We ran r2SCAN+rVV10 on a 180°-twisted PtS$_2$ bilayer shifted halfway from AbC AcB to AbC BaC stacking (with -2% biaxial strain applied, stacking notation starts at the bottom, capitals mark anions) (remark: not checked against measurements) and found that its E$_{tot}$ − E$_{tot}$(AbC AcB stacking) is 19.35 meV per unit cell and its vdW gap d$_{vdW}$ (atomic plane to atomic plane) is 3.120 angstrom. When an antiparallel bilayer of HfSe2 on ZrSe2 in AbC CbA stacking (stacking notation starts at the bottom, capitals mark anions, common in-plane lattice imposed on the layers) is calculated with optB86b-vdW (remark: not checked against measurements; sensitive to the choice of valence shells), the E$_{tot}$ − E$_{tot}$(AbC AcB stacking) is 70.21 meV per unit cell and the vdW gap d$_{vdW}$ (atomic plane to atomic plane) is 3.597 angstrom. When an antiparallel bilayer of ZrSe2 in AbC CbA stacking (sites lettered from the bottom, anions in capitals) is calculated with LDA (remark: not checked against measurements; rough, as the gap is nearly or fully closed), the E$_{tot}$ − E$_{tot}$(AbC AcB stacking) is 58.61 meV per unit cell and the vdW gap d$_{vdW}$ (atomic plane to atomic plane) is 3.422 angstrom. We ran rev-vdW-DF2 on a 180°-twisted HfSe$_2$ bilayer shifted halfway from AbC AcB to AbC BaC stacking (with -4% biaxial strain applied, stacking notation starts at the bottom, capitals mark anions) (remark: not checked against measurements; rough, as the gap is nearly or fully closed; sensitive to the choice of valence shells) and found that its E$_{tot}$ − E$_{tot}$(AbC AcB stacking) is 12.04 meV per unit cell and its vdW gap d$_{vdW}$ (atomic plane to atomic plane) is 3.169 angstrom. When a 180°-twisted SnSe$_2$ bilayer shifted halfway from AbC AcB to AbC BaC stacking (site letters run upward through the stack, cations lowercase and anions uppercase) is calculated with rev-vdW-DF2 (remark: not checked against measurements; sensitive to the choice of valence shells), the E$_{tot}$ − E$_{tot}$(AbC AcB stacking) is 25.88 meV per unit cell and the vdW gap d$_{vdW}$ (atomic plane to atomic plane) is 3.060 angstrom. We ran optB86b-vdW on a 180°-twisted PtSe$_2$ bilayer shifted halfway from AbC AcB to AbC BaC stacking (site letters run upward through the stack, cations lowercase and anions uppercase) (remark: not checked against measurements; sensitive to the choice of valence shells) and found that its E$_{tot}$ − E$_{tot}$(AbC AcB stacking) is 30.19 meV per unit cell and its vdW gap d$_{vdW}$ (atomic plane to atomic plane) is 2.965 angstrom. When single-layer ZrS$_2$ capped with an oppositely oriented PtSe$_2$ monolayer in the AbC BaC arrangement (stacking notation starts at the bottom, capitals mark anions, common in-plane lattice imposed on the layers) is calculated with r2SCAN+rVV10 (remark: not checked against measurements), the E$_{tot}$ − E$_{tot}$(AbC AcB stacking) is 15.74 meV per unit cell, the vdW gap d$_{vdW}$ (atomic plane to atomic plane) is 3.129 angstrom, the Δφ (electrostatic potential in vacuum, above minus below) is -79.7 mV, the wavenumber of the rigid-layer shear mode is 13.3 cm⁻¹, the interlayer breathing mode frequency in the rigid-layer approximation is 30.2 cm⁻¹ and the electron transfer from the bottom layer to the top layer is 1.74 ×10¹² cm⁻².